When O vacancy with added F near the amorphous Al2O3/amorphous InGaZnO4 interface (1.2 Å from interface 1 on the amorphous Al2O3 side) is calculated with HSE06 hybrid DFT (remark: one site in one model; includes a wider rearrangement of the stack; a lower structure may be missing; not checked against measurements), the F dissociation energy to interstitial F 4.2 Å into a-Al2O3, EF at the VBM of a-InGaZnO4 is 0.80 eV, the F binding energy relative to interstitial F 4.2 Å into a-Al2O3, positive if bound, EF at midgap of a-InGaZnO4 is 0.80 eV and the binding energy versus interstitial F 4.2 Å into amorphous Al2O3, positive if bound, n-type limit with EF at the a-InGaZnO4 CBM is 0.80 eV.